Simulation summary

With DFT-LDA, we obtain for Cu2Nb in I4/mmm an electronic density of states near the Fermi level (within about 0.2 eV) of 0.714 states/eV per atom and an average Fermi velocity of 5.730 10⁵ m/s. With HSE06 hybrid DFT, we obtain for PtMgSrGe2 in I-4m2 (+2.25% biaxial strain in the (001) plane, other dimensions held) an electronic density of states near the Fermi level (within about 0.2 eV) of 0.292 states/eV per atom, a strain energy of 10.51 meV per atom and a mean biaxial stress (tension positive) of 3.427 GPa. With DFT (PBEsol), we obtain for Zr2Ta4C3 in P31m a cell volume per atom of 14 A^3/atom. With r2SCAN meta-GGA, we obtain for Cs2KRbAu4Se4 in Imm2 a calculated min. direct gap of 2.322 eV. With PBEsol+DMFT, we obtain for 1T-PdSe2 in P-3m1 (+2.25% shear strain between [0001] and [1-100]) a largest screened d-shell local moment in the paramagnetic phase of 0.039 Bohr magnetons, a largest instantaneous d-electron local moment of 0.960 Bohr magnetons and a quasiparticle mass enhancement of 1.037. With optPBE-vdW, we obtain for Mg2C3 in C2/m (remark: without LO-TO splitting) a top zone-centre optical mode of 1674 cm-1. With DFT-LDA, we obtain for YAl2 in I4/mmm (on the lattice of Mg2Y) an electronic density of states near the Fermi level (within about 0.2 eV) of 0.920 states/eV per atom and an average Fermi velocity of 5.176 10⁵ m/s. With r2SCAN meta-GGA, we obtain for LiBSe2 in I-42d a formation energy from the elements of -0.7 eV atom⁻¹. Calculations on TiYBr2Cl4 in P1 with PBEsol+DMFT yield a largest screened d-shell local moment in the paramagnetic phase of 0.996 Bohr magnetons and a largest instantaneous d-electron local moment of 1.407 Bohr magnetons. Calculations on Sn2O3 in C2/m (+1% biaxial strain in the (001) plane) with r²SCAN+D3(BJ) yield a strain energy of 1.200 meV per atom and a mean biaxial stress (tension positive) of 1.206 GPa. With DFT-LDA, we obtain for KRbRuO2Cl4 in I-4m2 (remark: doubtful: it includes the strain energy of another functional's geometry) a formation energy from the elements of -1.4 eV atom⁻¹. Calculations on ordered SnCdS0.5Se1.5 in R3m with r2SCAN meta-GGA yield a formation energy from the elements of -0.5 eV atom⁻¹. Calculations on KCsTeBr4I2 in I-4m2 with r2SCAN meta-GGA yield a mean electronic dielectric constant ε∞ of 4.122 and a directionally averaged long-wavelength refractive index of 2.030. With DFT-LDA, we obtain for Zr2Pt2GePb in R3m (remark: doubtful: it includes the strain energy of another functional's geometry) a formation energy from the elements of -0.9 eV atom⁻¹. Calculations on Hg2Cd5S6Se in Imm2 (+1% uniaxial strain along [100]) with HSE06 hybrid DFT yield a calculated min. direct gap of 1.219 eV, a strain energy of 0.417 meV per atom and an axial stress under uniaxial loading (tensile positive) of 0.514 GPa. Calculations on Sn2PbSi5 in Cmm2 with SCAN yield a cell volume per atom of 25 A^3/atom. Calculations on Ge3Sn in C2/m with DFT-LDA yield a calculated band gap of 0.0 eV. With mTASK, we obtain for HgLiBr3 in C2/m a hole effective mass mh* harmonically averaged over directions of 1.333 m_0. Calculations on A15 SnV3 (+1% biaxial strain in the (001) plane, other dimensions held) with HSE06 hybrid DFT yield a lowest zone-centre optic mode frequency (negative when imaginary) of 85.84 cm-1. With DFT (PBEsol), we obtain for ordered GaP0.75Sb0.25 in R3m a formation energy from the elements of -0.3 eV atom⁻¹. With r2SCAN meta-GGA, we obtain for Zn2HgBeMg2Te6 in C2 a mean interatomic distance between tellurium and its 4 nearest neighbouring atoms of 2.701 Å. With DFT (PBEsol), we obtain for LaAuCdSb2 in P3m1 an elastic stiffness coefficient c44 of 15.50 GPa, a VRH Poisson's ratio of 0.317, a longitudinal sound velocity vl (polycrystalline) of 3.306 km s⁻¹, a polycrystalline transverse sound velocity of 1.710 km s⁻¹ and a Debye temperature from elastic constants of 185.9 K. With r2SCAN meta-GGA, we obtain for Y4CuZn2Al in R-3m a cell volume per atom of 22 A^3/atom. Measurements on CsNO2 (Pm-3m) find a formation enthalpy of -85 kcal/mol (298 K). With r2SCAN meta-GGA, we obtain for CsNO2 in Cm a formation energy from the elements of -1.0 eV atom⁻¹.